Calculated properties

Calculations on trigonal Zn₃AsCl₃ (space group P3̄m1) with r²SCAN+rVV10 yield a density of 4.14 g/cm³, an energy above competing phases of 46 meV/atom and a cohesive energy of 2.66 eV/atom.

With r²SCAN+rVV10, we obtain for trigonal SnEuNaF₆ (space group P3) a density of 5.66 g/cm³, an energy above competing phases of 85 meV/atom, a cohesive energy of 4.65 eV/atom and a states at Fermi level of 0.52 per eV per atom.

Calculations on tetragonal Zn₄Ba (space group I4/mmm) with r²SCAN yield a density of 6.07 g/cm³, a cohesive energy of 1.78 eV/atom and a states at Fermi level of 0.667 per eV per atom.

Calculations on rhombohedral KSiH₃ (space group R3m) with r²SCAN yield a density of 1.26 g/cm³, an energy above competing phases of 70 meV/atom and a cohesive energy of 2.66 eV/atom.

With r²SCAN, we obtain for CrB-type ZrSi a density of 5.62 g/cm³, a cohesive energy of 6.16 eV/atom and a states at Fermi level of 0.244 per eV per atom. When ZrSi (B27 orthorhombic, Pnma) is measured, the density is 5.56 g/cm³.

With GGA-PBEsol, we obtain for monoclinic NaNbO₄H₂ (space group Pc) a density of 3.70 g/cm³.

Calculations on TaRu3B (space group Pm-3m) with r²SCAN yield a density of 12.40 g/cm³ and a states at Fermi level of 0.25 per eV per atom.

With LDA, we obtain for monoclinic SnSr₂B₆S₁₂ (space group Cc) a density of 2.95 g/cm³.

With r²SCAN, we obtain for cubic PtNaAs (space group P2₁3) a density of 7.25 g/cm³, an energy above competing phases of 59 meV/atom, a cohesive energy of 3.76 eV/atom and a states at Fermi level of 0.189 per eV per atom.

With r²SCAN, we obtain for monoclinic PbS₂C₂N₂ (space group Pm) a density of 3.54 g/cm³, an energy above competing phases of 285 meV/atom and a cohesive energy of 4.70 eV/atom. In experiments on PbS2C2N2 (C2/c), the density is 3.82 g/cm³ (given as specific gravity).

Calculations on hexagonal TaLiO₂ (space group P6₃/mmc) with r²SCAN yield a density of 9.63 g/cm³, an energy above competing phases of -28 meV/atom and a cohesive energy of 6.39 eV/atom.

With r²SCAN+rVV10, we obtain for VO(OH)2 (space group C2/c) a density of 3.36 g/cm³ and a cohesive energy of 4.90 eV/atom. In experiments on VO(OH)2 (C2/c), the density is 3.24 g/cm³ (duttonite, calculated from X-ray cell).

With r²SCAN+rVV10, we obtain for tetragonal BaTe₂ (space group I4/mcm) a density of 5.63 g/cm³, an energy above competing phases of -5 meV/atom and a cohesive energy of 3.84 eV/atom.

With r²SCAN+rVV10, we obtain for tetragonal LaSrSb (space group I4/mmm) a density of 5.62 g/cm³, a cohesive energy of 3.96 eV/atom and a states at Fermi level of 0.693 per eV per atom.

Calculations on Na2TiTeO6 (space group R3) with r²SCAN yield a density of 4.26 g/cm³, an energy above competing phases of -41 meV/atom and a cohesive energy of 4.74 eV/atom.

Calculations on tetragonal PdTh₂ (space group I4/mcm) with r²SCAN yield a density of 11.86 g/cm³, an energy above competing phases of 1 meV/atom, a cohesive energy of 5.84 eV/atom and a states at Fermi level of 0.97 per eV per atom.

With r²SCAN+rVV10, we obtain for SnP2S6 (space group C2) a density of 2.85 g/cm³ and a cohesive energy of 3.57 eV/atom.

Calculations on monoclinic BiCaNaSe₃ (space group C2/m) with r²SCAN+rVV10 yield a density of 5.38 g/cm³, an energy above competing phases of 12 meV/atom and a cohesive energy of 3.67 eV/atom.

Calculations on BaRu2B2 (space group I4/mmm) with r²SCAN yield a density of 6.63 g/cm³, an energy above competing phases of -43 meV/atom, a cohesive energy of 5.77 eV/atom and a states at Fermi level of 0.48 per eV per atom.

With r²SCAN, we obtain for hexagonal Ir₃Y₅ (space group P6₃/mcm) a density of 9.07 g/cm³, an energy above competing phases of 49 meV/atom, a cohesive energy of 6.03 eV/atom and a states at Fermi level of 0.59 per eV per atom.

Calculations on orthorhombic Ga₂ZnSiN₄ (space group Pmn2₁) with r²SCAN yield a density of 5.55 g/cm³, an energy above competing phases of 1 meV/atom and a cohesive energy of 4.68 eV/atom.

With r²SCAN+rVV10, we obtain for rhombohedral BiTlS₂ (space group R3̄m) a density of 7.41 g/cm³, an energy above competing phases of -21 meV/atom and a cohesive energy of 3.26 eV/atom.

Calculations on rhombohedral Ti₂CoNiO₆ (space group R3) with r²SCAN+U yield a density of 5.02 g/cm³ and an energy above competing phases of 1 meV/atom.

Calculations on monoclinic Ga₂KH₂Te (space group Cm) with r²SCAN yield a density of 3.51 g/cm³, an energy above competing phases of 59 meV/atom and a cohesive energy of 2.61 eV/atom.

With r²SCAN+rVV10, we obtain for orthorhombic PdK₂P₂ (space group Cmcm) a density of 3.19 g/cm³, an energy above competing phases of -64 meV/atom and a cohesive energy of 3.30 eV/atom. As measured, PdK2P2 (Cmcm) has a density of 3.142 g/cm³ (K2PdAs2 type, X-ray).

With r²SCAN, we obtain for Cu4TiS4 (space group P-43m) a density of 4.62 g/cm³, an energy above competing phases of 8 meV/atom and a cohesive energy of 4.28 eV/atom.

Calculations on Cs2CuInCl6 (space group R3m) with rev-vdW-DF2 yield a density of 3.80 g/cm³.

Calculations on cubic PbMgLi₂ (space group Fm3̄m) with r²SCAN yield a density of 5.27 g/cm³, an energy above competing phases of 33 meV/atom, a cohesive energy of 2.23 eV/atom and a states at Fermi level of 0.22 per eV per atom.

Calculations on quartz-type BPO4 (space group P3121) with r²SCAN yield a density of 3.06 g/cm³, an energy above competing phases of 27 meV/atom and a cohesive energy of 5.94 eV/atom. In the lab, it shows a density of 3.05 g/cm³ (high-pressure trigonal, quartz form, experimental density).

With r²SCAN+rVV10, we obtain for tetragonal FeNaSe₂ (space group I4̄2d) a density of 3.81 g/cm³, an energy above competing phases of 32 meV/atom and a cohesive energy of 3.60 eV/atom.

Calculations on half-Heusler RuTiSb (space group F4̄3m) with r²SCAN+rVV10 yield a density of 7.89 g/cm³, a cohesive energy of 5.33 eV/atom and a states at Fermi level of 1.004 per eV per atom.

Calculations on cubic ScBaLiF₆ (space group F4̄3m) with r²SCAN yield a density of 3.83 g/cm³, an energy above competing phases of 66 meV/atom and a cohesive energy of 5.40 eV/atom.